When Bi(Te) (next to 2 Hf and 1 Zr) in a sheet of HfZrS2Te2 (with 25% bismuth) is calculated with GGA-PBEsol, the density of states within about 0.4 eV of the Fermi level is 0.341 states/eV per atom.

When C(N) in GaAlNP (No. 115) (1 of 8 replaced) is calculated with HSE, the density of states within about 0.4 eV of the Fermi level is 0.136 states/eV per atom.

When V(Sn)[0] in NiSn2 (No. 225) (calculated in a cell of 24 atoms) is calculated with rev-vdW-DF2 (remark: doubtful), the density of states within about 0.4 eV of the Fermi level is 0.453 states/eV per atom.

We ran HSE03 on Fe2CoNi3 (No. 65) and found that its density of states within about 0.4 eV of the Fermi level is 0.311 states/eV per atom, its spin polarisation near the Fermi level is -20.97 % and its largest spin moment on one atom is 3.323 μB.

When V(Ti)[0] (site 2 of 2) in Ti3InS6 (No. 164) (calculated in a cell of 30 atoms) is calculated with MS-PBEl, the density of states within about 0.4 eV of the Fermi level is 0.256 states/eV per atom.

We ran HSE on Pt(Fe) (site 2 of 4) in MnFe4PdNi4 (No. 99) (with 25% platinum) (remark: doubtful: it relaxed to a cell whose proportions differ from the given one's by over 8%) and found that its density of states within about 0.4 eV of the Fermi level is 0.346 states/eV per atom, its spin polarisation near the Fermi level is -36.83 %, its net spin moment of the cell is 18.19 μB and its largest spin moment on one atom is 4.199 μB.

We ran HSE on BaNb6AgO9 (No. 25) (dopant pair: middle) and found that its density of states within about 0.4 eV of the Fermi level is 0.167 states/eV per atom.

We ran HISS on YZrTiNi9 (No. 160) and found that its density of states within about 0.4 eV of the Fermi level is 0.560 states/eV per atom and its energy of mixing from YZr2Ni9 and YTi2Ni9 in the R-3m structure is -2.125 meV/atom.

When a neutral Nb vacancy (site 6 of 6) in Nb14RuPt (Cmmm) (32-atom cell) is calculated with HSE, the density of states within about 0.4 eV of the Fermi level is 0.786 states/eV per atom.

We ran HSE on Fe(Co) (site 4 of 8) in Rh5Co8Ni3 (No. 156) (with 12.5% iron) and found that its density of states within about 0.4 eV of the Fermi level is 0.438 states/eV per atom, its spin polarisation near the Fermi level is -28.27 %, its net spin moment of the cell is 24.14 μB and its largest spin moment on one atom is 3.392 μB.

When V(Ti)[0] in TiMnGaC (No. 187) (calculated in a cell of 32 atoms) is calculated with r²SCAN, the density of states within about 0.4 eV of the Fermi level is 0.493 states/eV per atom, the spin polarisation near the Fermi level is 9.61 %, the net spin moment of the cell is 16.91 μB and the largest spin moment on one atom is 2.532 μB.

When Hf3In (No. 194) is calculated with SCAN, the density of states within about 0.4 eV of the Fermi level is 0.798 states/eV per atom.

We ran LAK on Sb(Cr) in Cr2Ir (No. 227) (1 of 16 replaced) and found that its density of states within about 0.4 eV of the Fermi level is 0.772 states/eV per atom.

We ran DFT-LDA on V(Ir)[0] in SrTaIr2Al (No. 119) (calculated in a cell of 25 atoms) and found that its density of states within about 0.4 eV of the Fermi level is 0.728 states/eV per atom.

When H(i)[0] in Mg3Au2Zn2 (No. 65) (calculated in a cell of 28 atoms) is calculated with MS1 (remark: doubtful), the density of states within about 0.4 eV of the Fermi level is 0.247 states/eV per atom.

When Sr2Au4AgGa3 (C222) is calculated with HSE, the density of states within about 0.4 eV of the Fermi level is 0.364 states/eV per atom.